[PBEsol on r2SCAN+rVV10 geometries] rutile-type TiO2 with 1 Pb on the Ti sublattice and 2 F on the O sublattice per 16-formula-unit cell, lowest-energy configuration in the search, zero-stress geometry, symmetry C2, a ≤ b along the parent rutile axes (remark: not checked against measurements; the rutile cell can't hold a distortion that may lower it): a-axis Born effective charge averaged over the O atoms = -2.93 e, average Z*_bb(O) = -2.93 e, average dynamical effective charge of oxygen in the c direction = -3.61 e, a-axis Born effective charge averaged over the F atoms = -1.75 e, average Z*_bb(F) = -1.75 e, average dynamical effective charge of fluorine in the c direction = -1.72 e
[PBEsol on r2SCAN+rVV10 geometries] Ruddlesden-Popper form of Ba5Ti4O13, stress-free, space group Fmm2, the ideal Ruddlesden-Popper cell's axes a ≤ b (remark: not checked against measurements): a-axis Born effective charge averaged over the O atoms = -2.95 e, average Z*_bb(O) = -2.95 e, average dynamical effective charge of oxygen in the c direction = -2.96 e